Simulation summary

With DFT (PBEsol), we obtain for LaVO3 (space group R-3c) an energy of formation of -3.01 eV/atom. Calculations on GaLi2BO4 (space group #31) with DFT (r2SCAN) yield an energy of formation of -2.36 eV/atom.